Simulation summary

* ZrTiGe [I4/mmm], (001) surface, 7.4 Å film: PET-OMat-S (machine-learned potential) surface formation energy 1.42 J m⁻²
* monoclinic indium(III) bromide (InBr3) [#12], sheet, number of layers: 3: r²SCAN+D3(BJ) E_vac − E_VBM 7.53 eV
* tetragonal Ti5RhPd4(101) surface [#123], 8.4 Å thick film: GGA-PBEsol electronic DOS in a window of about ±0.2 eV centered on the Fermi energy 1.395 states/eV per atom
* tetragonal perovskite potassium niobate, Ru dopant on a Nb site, on 1 of 8 sublattice sites: HSE calculated maximum gap around the Fermi energy 2.072 eV, calculated E_gap (HOMO-LUMO) 2.072 eV, total spin magnetic moment of the cell 3 Bohr magnetons, largest on-site spin moment 1.983 Bohr magnetons
* trigonal LaRuIn [#157], neutral La on the Ru site (next to 3 In and 6 La), 27-atom supercell: HSE12s electronic DOS in a window of about ±0.4 eV centered on the Fermi energy 0.582 states/eV per atom
* monoclinic InAl2N2As [#8]: r²SCAN+SOC electronic DOS in a window of about ±0.4 eV centered on the Fermi energy 0.047 states/eV per atom
* Sn4S5Te3 [Pm], neutral Sn vacancy (site 2 of 4), 24-atom cell, from the pure elements: rVV10 defect formation enthalpy ΔH_f 1.70 eV
* Pd8As2P [P-1], neutral Pd vacancy (11-fold site), 33-atom cell: BEEF-vdW electronic DOS in a window of about ±0.4 eV centered on the Fermi energy 0.371 states/eV per atom
* tetragonal Y2ScGa9 [#123]: GGA-PBEsol electronic DOS in a window of about ±0.4 eV centered on the Fermi energy 0.380 states/eV per atom
* hexagonal Ti4InSiC2 [#187], B dopant on a C site, on 1 of 8 sublattice sites: HSE electronic DOS in a window of about ±0.4 eV centered on the Fermi energy 0.290 states/eV per atom
* RaCa2As2 [P-3m1], (11-20) surface, 9.7 Å film: GGA-PBEsol electron affinity 2.56 eV
* orthorhombic chrome carbide (Cr3C2) [#63]: vdW-DF-cx electronic DOS in a window of about ±0.4 eV centered on the Fermi energy 0.783 states/eV per atom
* rhombohedral ordered Ge0.125Si0.875 [#160], neutral Si on the Ge site (site 1 of 2), 48-atom supercell: GFN1-xTB (tight binding) calculated maximum gap around the Fermi energy 0.356 eV, calculated E_gap (HOMO-LUMO) 0.356 eV
* cubic hafnium disulfide (HfS2) [#227], neutral O interstitial, supercell size: 24 atoms, chemical potential limit: S-rich: WC (remark: doubtful: it includes the strain energy of another functional's geometry) defect formation enthalpy ΔH_f -1.11 eV
* PbSnSe2, neutral Pb on the Se site (next to 3 Pb) in a sheet, 36-atom supercell: HSE calculated maximum gap around the Fermi energy 0.397 eV, calculated E_gap (HOMO-LUMO) 0.187 eV, total spin magnetic moment of the cell 0.000 Bohr magnetons, largest on-site spin moment 0.000 Bohr magnetons
* rhombohedral Zr3C(11-20) surface [#166], 6.5 Å thick film: HSE work function 3.04 eV